Computed values

formula & space group & case & method & remark & result \\
\hline
bare NiAl(110) & - & O atom (bonded to C; one of 2 alike) of intact adsorbed CoCp(CO)2, coverage 1.08 per nm² & r²SCAN on r²SCAN+rVV10 geometries & - & atoms-in-molecules (AIM) charge on O in the ground state -1.18 e; net Bader charge of the core-ionized oxygen atom, core-hole charge included -0.77 e; adsorbate Bader electron gain in the core-hole state (overstates charge transfer) 0.91 \\
clean α-Al2O3(0001) surface & - & surface O atom (bonded to 2 Al, and to Si of the adsorbate; 0.1 Å above the adsorbate-free surface's top heavy atom) beside the adsorbed product of the step SiMe2(NMe2)2 → SiMe2(NMe2)* + NMe2*, surface concentration Γ = 0.73 nm⁻² & r²SCAN on r²SCAN+rVV10 geometries & the product may have lower forms & atoms-in-molecules (AIM) charge on O in the ground state -1.68 e; net Bader charge of the core-ionized oxygen atom, core-hole charge included -0.98 e \\
β-gallium sesquioxide & C2/m, monoclinic & oxygen interstitial, charge 0, on the O site with 3 Ga at 1.84 to 1.94 Å, atom: O with 3 Ga at 1.84 to 1.92 Å, 2.5 Å from the defect & r²SCAN & - & QTAIM atomic charge of O in the ground state -1.28 e; change in O Bader charge relative to the perfect crystal 0.02 e \\
pristine surface of amorphous InGaZnO4 & - & surface O atom (bonded to Ga, and to W of the adsorbate; 0.2 Å below the adsorbate-free surface's top heavy atom) beside intact adsorbed WF6, surface concentration Γ = 0.86 nm⁻² & r²SCAN on r²SCAN+rVV10 geometries & one small patch, and a learned potential made the glass; partly dissociated, with a bond stretched by over 18%; a bond of the surface opens & atoms-in-molecules (AIM) charge on O in the ground state -1.02 e; net Bader charge of the core-ionized oxygen atom, core-hole charge included -0.65 e \\
hydroxylated monoclinic HfO2(-111), with 2.3 terminal OH and 2.3 bridging OH per nm² & - & surface O atom (bonded to 3 Hf, and to Si of the adsorbate; 1.2 Å below the adsorbate-free surface's top heavy atom) beside intact adsorbed SiH4, coverage 0.76 per nm² & r²SCAN on r²SCAN+rVV10 geometries & - & atoms-in-molecules (AIM) charge on O in the ground state -1.52 e; net Bader charge of the core-ionized oxygen atom, core-hole charge included -0.92 e \\
hydrogen-passivated Si(100)-2×1 surface with a single H on every dimer atom & - & O atom (in C11H21O2; bonded to H and C; donating an H bond to O) of reacted 2,2,6,6-tetramethyl-3,5-heptanedione (enol) (turned into C11H21O2 (with H from the slab, on Si)), surface concentration Γ = 0.42 nm⁻² & r²SCAN on r²SCAN+rVV10 geometries & other products may be lower & atoms-in-molecules (AIM) charge on O in the ground state -1.25 e; net Bader charge of the core-ionized oxygen atom, core-hole charge included -0.76 e; adsorbate Bader electron gain in the core-hole state (overstates charge transfer) 0.11 \\
α-cristobalite SiO2(101) with 4.9 single silanols per nm² & - & O atom (in Cl3HfMgO; bonded to Hf and Mg) of the adsorbed product of the step Mg-O-H* + HfCl4 → Mg-O-HfCl3* + HCl (earlier: MgCp2 binds at O-H and loses Cp as CpH, then H2O replaces the grafted group's Cp with OH, releasing CpH), coverage 0.61 per nm² & r²SCAN on r²SCAN+rVV10 geometries & the product may have lower forms & atoms-in-molecules (AIM) charge on O in the ground state -1.24 e; net Bader charge of the core-ionized oxygen atom, core-hole charge included -0.72 e; adsorbate Bader electron gain in the core-hole state (overstates charge transfer) 0.07 \\
wurtzite zinc monoxide & - & vanadium substituting for zinc, net charge +3 e & r²SCAN & - & O Bader charge (mean of 4 atoms, 1.7 Å from defect centre) -1.11 e; QTAIM charge of a single O atom 3.2 Å away from the defect centre -1.27 e; Zn Bader charge (mean of 11 atoms, 3.3 Å from defect centre) 1.28 e \\